Computed values

When the (100) surface of tetragonal zirconium oxide (ZrO2) (space group P42/nmc) (slab thickness = 7.2 Å) is calculated with PBE, the conduction band minimum below the vacuum level is 2.41 eV. In the lab, ZrO2 (phase not stated) shows an electron affinity of 2.5 eV.

We ran r2SCAN+rVV10 on a nanosheet of alpha-vanadia (layer count 1) and found that its conduction band minimum below the vacuum level is 6.64 eV. Experiment gives V2O5 (Pmmn) an electron affinity of 6.46 eV.

When a nanosheet of tetragonal yttrium oxide iodide (YOI) (space group P4/nmm) (3L) is calculated with HSE06@PBE, the conduction band minimum below the vacuum level is 2.26 eV.

We ran HSE06 on a thin (010)-oriented layer of YScInN3 (thickness ≈ 7 Å, indices referred to the ordered cell, Al substituted for the outermost Y) and found that its conduction band minimum below the vacuum level is 3.53 eV.

We ran PBEsol on an orthorhombic GaAl2Bi3(010) slab (space group Imm2) (slab thickness = 20.2 Å) and found that its conduction band minimum below the vacuum level is 4.16 eV.

We ran PBE+D3 on the (100) surface of tetragonal strontium hydride bromide (SrHBr) (space group P4/nmm) (slab thickness = 6.3 Å) and found that its conduction band minimum below the vacuum level is 1.66 eV.

We ran PBEsol on a scheelite lanthanum orthoniobate(001) slab (slab thickness = 8.8 Å) and found that its conduction band minimum below the vacuum level is 2.99 eV.

When an orthorhombic Ga3PAs2(010) slab (space group Imm2) (slab thickness = 17.8 Å) is calculated with RPBE+D3, the conduction band minimum below the vacuum level is 3.83 eV.

When a nanosheet of Janus SnSSe (4L) is calculated with PBE+D3(BJ) (remark: doubtful), the conduction band minimum below the vacuum level is 5.02 eV.

We ran LDA on the (110) surface of gallium(III) phosphide (GaP) (slab thickness = 21.1 Å) and found that its conduction band minimum below the vacuum level is 4.46 eV. As measured, the (110) surface of GaP (F-43m) has an electron affinity of 3.45 eV (single crystal, (110) face, cleaved surface, approximate preliminary value, photoemission).

When a nanosheet of monoclinic Mg2SnBr6 (space group C2/m) (2L) is calculated with PBE0@PBE, the conduction band minimum below the vacuum level is 2.86 eV.

We ran PBEsol on the (010) surface of monoclinic cadmium metavanadate (CdV2O6) (space group C2/m) (slab thickness = 7.2 Å) and found that its conduction band minimum below the vacuum level is 4.75 eV.

When a scheelite-type NaO4I(001) slab (slab thickness = 14.7 Å) is calculated with PBE0@PBE, the conduction band minimum below the vacuum level is 4.94 eV.

We ran PBE+D3(BJ) on a nanosheet of rhombohedral BiSbSTe2 (space group R3m) (layer count 1) (remark: doubtful) and found that its conduction band minimum below the vacuum level is 4.23 eV.

When a tetragonal NaLiCl2(110) slab (space group P4/mmm) (slab thickness = 10.7 Å) is calculated with PBEsol, the conduction band minimum below the vacuum level is 1.40 eV.

When a thin (100)-oriented layer of Ga4AlP5 (~9 Å thick ({310} of the parent cubic lattice), outermost Ga replaced by B) is calculated with PBE+D3, the conduction band minimum below the vacuum level is 4.70 eV.

We ran PBE+D3 on a rhombohedral MgCdTe2(11-20) slab (space group R3m) (slab thickness = 9.3 Å) and found that its conduction band minimum below the vacuum level is 3.73 eV.

We ran PBEsol0 on a hexagonal SiGe(11-20) slab (space group P-6m2) (film thickness: 9.8 Å, termination: H) and found that its conduction band minimum below the vacuum level is 2.78 eV.

When a nanosheet of 2H-tungsten telluride (space group P63/mmc) (2L) is calculated with LDA, the conduction band minimum below the vacuum level is 3.89 eV.

We ran HSEsol on the (11-20) surface of rhombohedral barium hexafluorostannate (BaSnF6) (space group R-3) (slab thickness = 11.4 Å) and found that its conduction band minimum below the vacuum level is 3.80 eV.

When a S_Cl center in a sheet of YLuCl6 (sublattice concentration 1/24) is calculated with PBEsol, the conduction band minimum below the vacuum level is 6.61 eV.

When a nanosheet of HgSbSeS2 is calculated with PBEsol+D3, the conduction band minimum below the vacuum level is 4.67 eV.

When a sheet of alpha-SnO (space group P4/nmm) (5 layers) is calculated with PBE+D3(BJ), the conduction band minimum below the vacuum level is 3.98 eV. As measured, SnO (P4/nmm) has an electron affinity of 3.8 eV (printed film about 4 nm thick, UPS).

We ran WC on a monoclinic Al2B3P5(010) slab (space group Cm) (slab thickness = 6.8 Å) and found that its conduction band minimum below the vacuum level is 4.77 eV.

When a nanosheet of orthorhombic Sb4Se5S (space group Pmn21) (2L) is calculated with revPBE+D3, the conduction band minimum below the vacuum level is 4.30 eV.

We ran HSE06@PBE on the (100) surface of Ga2PAs (space group Pmn21) (7.9 Å film) and found that its conduction band minimum below the vacuum level is 3.84 eV.

When a trigonal MgCd2Te3(11-20) slab (space group P3m1) (slab thickness = 9.3 Å) is calculated with HSE06@PBE, the conduction band minimum below the vacuum level is 3.59 eV.

We ran r²SCAN on a CuPt-ordered In2PAs(11-20) slab (space group R3m) (slab thickness = 6.3 Å) and found that its conduction band minimum below the vacuum level is 4.45 eV.

We ran HSE06@PBE on the (100) surface of Ga2AlP3 (space group Imm2) (5.8 Å film) and found that its conduction band minimum below the vacuum level is 4.88 eV.

We ran HSE06 on a monoclinic SnPbSTe(010) slab (space group Cm) (slab thickness = 8.8 Å) and found that its conduction band minimum below the vacuum level is 3.42 eV.

When a monoclinic LiPbOI(010) slab (space group C2/m) (slab thickness = 6.1 Å) is calculated with r2SCAN+rVV10, the conduction band minimum below the vacuum level is 2.70 eV.

When a monoclinic GeSi2N4(010) slab (space group P21/m) (slab thickness = 7.4 Å) is calculated with revPBE, the conduction band minimum below the vacuum level is 4.57 eV.